First-principles data

CoFe (Cmmm), (010) surface, 8.0 Å film
functional: EAM (force field)
surface energy γ: 1.8 J m-2

ilmenite NiTiO3 (R-3, #148)
functional: GGA-PBEsol
lattice parameter along the a axis: 5.006 Å
unit-cell parameter c: 13.56 Å
D_calc: 5.234 g/cm^3
average distance from each atom to its closest neighbor: 1.904 Å
shortest interatomic contact: 1.876 Å
measured: a = 5.031, c = 13.788 Å (ilmenite, 298 K), density 5.08 g/cm³

Heusler TiCo2Sn (Fm-3m, #225)
functional: GGA-PBEsol
magnetic moment per atom: 0.5 Bohr magnetons per atom
measured: saturation moment per atom 0.482 μB (L2_1)

orthorhombic PbO, 2D sheet, 1-layer slab
functional: DFT-LDA
remark: doubtful: it includes the strain energy of another functional's geometry
ΔEf: -1.3 eV/atom

orthorhombic AuCuIn8 (010) (C222, #21), t_film = 12.2 Å
functional: GGA-PBE
average distance from each atom to its closest neighbor: 2.791 Å
height difference between the highest and lowest nuclei in the film: 9.135 Å
shortest interatomic contact: 2.762 Å

Ge (P43212), (001) surface, 3.6 Å film, hydrogen-capped
functional: HSE
remark: doubtful: the cells may differ in a second way, such as a distortion that only some of them made, so their differences needn't come from the stated change
IP: 6.3 eV

D023 ZrAl3, Ta substitutional on Zr, Ta doping level: 25%
functional: GGA-PBE
electronic DOS in a window of about ±0.4 eV centered on the Fermi energy: 0.285 states/eV per atom

tetragonal MgAg3 (100) (I4/mmm, #139), t_film = 6.1 Å
functional: GGA-PBEsol
E_vac − EF: 4.1 eV

CdPdO2 (Pmna)
functional: GGA-PBEsol
ΔEf: -0.8 eV/atom

cubic V4GaS8 (001), t_film = 14.4 Å
functional: r²SCAN
remark: doubtful
E_vac − EF: 5.2 eV

GeSi5 (P3m1), (11-20) surface, 3.9 Å film, hydrogen-capped
functional: WC
theoretical band gap: 2.1 eV

BaScGeSi, (010)-oriented film, approximately 8 Å thick, indexed in the ordered unit cell, with Sn on the outermost Ge sites
functional: GGA-PBE
average distance from each atom to its closest neighbor: 2.773 Å
thickness t measured between outermost atomic centres: 6.886 Å
nearest-neighbour distance from a substitution site to the rest of the slab: 2.639 Å

rhombohedral GeSb2S2Te2 (R3m, #160), 2D sheet, 1-layer slab
functional: HSE
remark: doubtful
electron affinity: 5.2 eV

FeGeNi4O8 (F-43m)
functional: GGA-PBE
remark: not the ground state
average volume per atom: 10 Å³/atom

orthorhombic La2HgPbSi2 (Imm2, #44)
functional: GGA-PBEsol
ΔEf: -0.5 eV/atom

orthorhombic Sn2SSe (100) (Pmn2_1, #31), t_film = 4.1 Å
functional: GGA-PBE
average distance from each atom to its closest neighbor: 2.657 Å
height difference between the highest and lowest nuclei in the film: 3.254 Å
shortest interatomic contact: 2.608 Å

tetragonal Li2CuVS4 (P-42m, #111), Mo substitutional on vanadium, sublattice concentration 1/4
functional: GGA-PBEsol
lattice parameter along the a axis: 5.903 Å
unit-cell parameter c: 5.304 Å
average distance from the impurity site to the 4 nearest atoms: 2.242 Å
per-atom volume change ΔV/V0: 0.558 %

monoclinic PtPd2NiSi4 (Pm, #6), neutral vacant Pd site (next to 2 Pd, 2 Pt and 6 Si), 32-atom supercell
functional: RPBE
electronic DOS in a window of about ±0.4 eV centered on the Fermi energy: 0.297 states/eV per atom

SnMoSe4 (P-6m2), Sb substituting for Sn, 1 in 4
functional: rev-vdW-DF2
substitutional energy: 0.2 eV

rhombohedral GeBi2Te4 (R3m, #160)
functional: r2SCAN+rVV10
hole effective mass mh* harmonically averaged over directions: 0.434 m₀

monoclinic SnPtS3Se (Pm, #6)
functional: PBE+D3(BJ)
average interlayer spacing: 5.353 Å

tetragonal TaAsO5 (P4/nmm, #129), neutral Ta interstitial, 28-atom supercell, elemental reference states
functional: GGA-PBEsol
remark: doubtful: it includes the strain energy of another functional's geometry
formation energy E_f: -1.1 eV

orthorhombic TiSi (100) (Cmmm, #65), t_film = 3.6 Å
functional: GGA-PBEsol
surface energy γ: 1.8 J m-2

YVO4 (I41/amd), (110) surface, 10.1 Å film
functional: GGA-PBEsol
surface energy γ: 0.8 J m-2

trigonal WMoSe3Te (P3m1, #156), neutral vacant W site, 24-atom supercell, elemental reference states
functional: WC
remark: doubtful: it includes the strain energy of another functional's geometry
formation energy E_f: 4.8 eV

hexagonal Pd2Si, Al substitutional on Si (site 2 of 2), Al doping level: 16.7%
functional: GGA-PBEsol
lattice parameter along the a axis: 6.496 Å
unit-cell parameter c: 3.446 Å
average distance from the impurity site to the 9 nearest atoms: 2.510 Å
per-atom volume change ΔV/V0: 0.765 %

rhombohedral HfZrCN (11-20) (R3m, #160), t_film = 6.5 Å
functional: vdW-DF
E_vac − EF: 3.0 eV

MAX-phase Mo2GaC, (0001) biaxial strain ε∥ = +1.2%, ordered-cell indexing
functional: LAK
electronic DOS in a window of about ±0.4 eV centered on the Fermi energy: 0.549 states/eV per atom

monoclinic Ta3Nb5N8 (Pm, #6)
functional: r²SCAN
electronic DOS in a window of about ±0.4 eV centered on the Fermi energy: 0.166 states/eV per atom

AlBP2, 2D sheet
functional: PBE0@PBE
IP: 6.2 eV

Janus SnSSe (P3m1, #156)
functional: r²SCAN
electron effective mass m*: 0.33 m₀

Co3Pt2Ni3 (Pmmm), Pd substituting for Ni (site 2 of 3), 8.33% Pd
functional: r²SCAN
electronic DOS in a window of about ±0.4 eV centered on the Fermi energy: 0.837 states/eV per atom
near-EF spin polarization: -68.92 %
cell spin magnetic moment: 36.33 μ_B
maximum local spin moment: 2.117 μ_B